formula  space group  system  functional  result
Ga4Ge3O12  C2/m, monoclinic  carriers: electrons  HSE06 with spin-orbit coupling where it matters, at 300 K  density of states effective mass for electrons m_de with the HSE06 hybrid functional 0.28 m_0
Sr2(AsO4)Cl  P21/c, monoclinic  -  HSE06 with spin-orbit coupling where it matters, at 300 K  density of states effective mass for electrons m_de with the HSE06 hybrid functional 0.46 m_0
Si2O3Cl2  I-42d  -  HSE06 with spin-orbit coupling where it matters, at 300 K  density of states effective mass for electrons m_de with the HSE06 hybrid functional 0.51 m_0
calcium carbide-II  -  -  HSE06 with spin-orbit coupling where it matters, at 300 K  density of states effective mass for electrons m_de with the HSE06 hybrid functional 0.56 m_0
ZnBeSi2N4  Pmc21, orthorhombic  -  HSE06  density of states effective mass for electrons m_de with the HSE06 hybrid functional 0.47 m_0; electron Fermi-surface complexity factor calculated with the HSE06 hybrid functional 0.9; HSE06 electron effective mass along the lightest direction 0.45 m_0; largest principal electron effective mass (HSE06) 0.54 m_0; minimum vertical separation between the two lowest conduction bands near the CBM (HSE06) 1.34 eV; assured n-type complexity factor calculated with the HSE06 hybrid functional 0.9
ZnSiN2  Pmc21  -  HSE06  density of states effective mass for electrons m_de with the HSE06 hybrid functional 0.34 m_0; electron Fermi-surface complexity factor calculated with the HSE06 hybrid functional 1; HSE06 electron effective mass along the lightest direction 0.34 m_0; largest principal electron effective mass (HSE06) 0.35 m_0; minimum vertical separation between the two lowest conduction bands near the CBM (HSE06) 1.98 eV; assured n-type complexity factor calculated with the HSE06 hybrid functional 1
clinopyroxene magnesium metagermanate  C2/c, monoclinic  -  HSE06 with spin-orbit coupling where it matters, at 300 K  density of states effective mass for electrons m_de with the HSE06 hybrid functional 0.38 m_0
Mg4Sb2O9  P-3c1, trigonal  carriers: electrons  HSE06 with spin-orbit coupling where it matters, at 300 K  density of states effective mass for electrons m_de with the HSE06 hybrid functional 0.36 m_0
ZnSO4  Cmcm  -  HSE06 with spin-orbit coupling where it matters, at 300 K  density of states effective mass for electrons m_de with the HSE06 hybrid functional 0.45 m_0
ZnGa4GeSi3O15  P21/m  carriers: electrons  HSE06 with spin-orbit coupling where it matters, at 300 K  density of states effective mass for electrons m_de with the HSE06 hybrid functional 0.48 m_0
Ga2Ge2O7  P21/c, monoclinic  carriers: electrons  HSE06 with spin-orbit coupling where it matters, at 300 K  density of states effective mass for electrons m_de with the HSE06 hybrid functional 0.32 m_0
Ga2Si2O7  P21/c  carriers: electrons  HSE06 with spin-orbit coupling where it matters, at 300 K  density of states effective mass for electrons m_de with the HSE06 hybrid functional 0.41 m_0